Simulation summary

Task: estimate the r²SCAN result for VNi$_{2}$AuS$_{4}$ (space group P$\bar{4}$2m).
Answer: DOS within ~0.2 eV of E$_{F}$ 0.578 states/eV per atom, electron spin polarization in an energy window around E$_{F}$ -86.05 % and largest on-site spin moment 0.679 μB

Q: What does r²SCAN give for PtReHf$_{2}$ (space group P4/mmm)?
A: The DOS within ~0.2 eV of E$_{F}$ is 0.453 states/eV per atom, the Fermi velocity averaged over the Fermi surface is 5.081 10⁵ m/s, the Poisson's ratio (Voigt–Reuss–Hill average) is 0.319, the longitudinal sound velocity v$_{l}$ (polycrystalline) is 4.303 km/s, the transverse acoustic velocity v$_{T}$ in polycrystalline form is 2.219 km/s and the Debye temperature derived from elastic moduli is 283.8 K.

Q: What does GGA-PBEsol give for CuAg (space group P4/mmm)?
A: The DOS within ~0.2 eV of E$_{F}$ is 0.285 states/eV per atom.

Q: What does r²SCAN give for Au4GeSb3 (space group Pm-3m)?
A: The DOS within ~0.2 eV of E$_{F}$ is 0.446 states/eV per atom.

Q: What does GGA-PBEsol give for Ga$_{2}$Mn$_{2}$Y$_{2}$B (space group C2/m) (-0.5% biaxial strain parallel to (100))?
A: The DOS within ~0.2 eV of E$_{F}$ is 0.594 states/eV per atom, the strain energy E$_{s}$ is 0.536 meV atom⁻¹ and the average in-plane stress (tensile positive) is -1.084 GPa.

Q: What does DFT-LDA give for A15 AuTa$_{3}$?
A: The DOS within ~0.2 eV of E$_{F}$ is 1.355 states/eV per atom.

Task: estimate the HSE result for Sc2TiNbGe2 (space group P-4m2).
Answer: DOS within ~0.2 eV of E$_{F}$ 0.433 states/eV per atom

Task: estimate the GGA-PBEsol result for Zn$_{4}$PbS$_{3}$Te$_{2}$ (space group I4/mmm).
Answer: DOS within ~0.2 eV of E$_{F}$ 0.247 states/eV per atom

Q: What does r²SCAN give for ZrTaW2C4 (space group C2/m) (at 4.5 GPa)?
A: The DOS within ~0.2 eV of E$_{F}$ is 0.213 states/eV per atom.

Q: What does mBEEF give for Ni$_{3}$Pt$_{2}$Si$_{4}$ (space group P3m1)?
A: The DOS within ~0.2 eV of E$_{F}$ is 0.428 states/eV per atom.

Task: estimate the GGA-PBEsol result for PtCo2 (space group Fd-3m) (spins parallel).
Answer: DOS within ~0.2 eV of E$_{F}$ 1.427 states/eV per atom, electron spin polarization in an energy window around E$_{F}$ -82.69 % and largest on-site spin moment 1.753 μB

Q: What does PBEsol+D3 give for AuPTe$_{2}$ (space group Pm)?
A: The DOS within ~0.2 eV of E$_{F}$ is 0.356 states/eV per atom and the Fermi velocity averaged over the Fermi surface is 5.218 10⁵ m/s.

Q: What does rev-vdW-DF2 give for Ni$_{2}$TiSi$_{6}$ (space group P$\bar{3}$m1) ((0001)-plane biaxial strain: -3%, cell clamped out of plane)?
A: The DOS within ~0.2 eV of E$_{F}$ is 0.357 states/eV per atom.

Q: What does WC give for Ti4Ag3 (space group I4/mmm)?
A: The DOS within ~0.2 eV of E$_{F}$ is 0.597 states/eV per atom.

Task: estimate the WC result for AlPdNi$_{2}$ (space group P4/mmm).
Answer: DOS within ~0.2 eV of E$_{F}$ 0.933 states/eV per atom, Fermi velocity averaged over the Fermi surface 2.566 10⁵ m/s, electron spin polarization in an energy window around E$_{F}$ -35.08 % and largest on-site spin moment 0.263 μB

Task: estimate the GGA-PBEsol result for 1T-zirconium ditelluride (sheared by +2.4% between the [11$\bar{2}$0] and [1$\bar{1}$00] axes).
Answer: DOS within ~0.2 eV of E$_{F}$ 0.321 states/eV per atom and Fermi velocity averaged over the Fermi surface 4.612 10⁵ m/s

Q: What does DFT-LDA give for AlPtAgTi (space group I$\bar{4}$m2) (lattice parameters set to TiCoPtAl values)?
A: The DOS within ~0.2 eV of E$_{F}$ is 0.394 states/eV per atom and the Fermi velocity averaged over the Fermi surface is 2.380 10⁵ m/s.

Q: What does DFT-LDA give for cupric oxide (space group Cmce) (ε = +1% along [100], all other strain components zero)?
A: The DOS within ~0.2 eV of E$_{F}$ is 0.760 states/eV per atom.

Task: estimate the r²SCAN result for PdRh (space group I4$_{1}$/amd) (uniaxial strain ε = +3% along [001]).
Answer: DOS within ~0.2 eV of E$_{F}$ 1.701 states/eV per atom, Fermi velocity averaged over the Fermi surface 3.061 10⁵ m/s, strain energy E$_{s}$ 7.992 meV atom⁻¹ and uniaxial stress (tension positive) 5.909 GPa

Q: What does vdW-DF-C09 give for GeSiC (space group I$\bar{4}$m2) (+3% biaxial strain parallel to (001))?
A: The DOS within ~0.2 eV of E$_{F}$ is 0.067 states/eV per atom.

Q: What does BLYP give for AlPt$_{4}$Mg$_{3}$ (space group I4/mmm)?
A: The DOS within ~0.2 eV of E$_{F}$ is 0.219 states/eV per atom.

Q: What does GGA-PBEsol give for CoMn$_{3}$Nb$_{2}$ (space group R$\bar{3}$m)?
A: The DOS within ~0.2 eV of E$_{F}$ is 1.102 states/eV per atom.

Task: estimate the r²SCAN result for AlGa$_{2}$BP$_{3}$Sb (space group P3m1) (-0.75% biaxial strain parallel to (0001)).
Answer: DOS within ~0.2 eV of E$_{F}$ 0.138 states/eV per atom, strain energy E$_{s}$ 1.113 meV atom⁻¹ and average in-plane stress (tensile positive) -1.205 GPa

Q: What does HSE give for Hf2ZrVMn2Si4 (space group Cm) (+2.4% uniaxial strain along [010])?
A: The DOS within ~0.2 eV of E$_{F}$ is 0.374 states/eV per atom, the strain energy E$_{s}$ is 5.696 meV atom⁻¹ and the uniaxial stress (tension positive) is 4.782 GPa.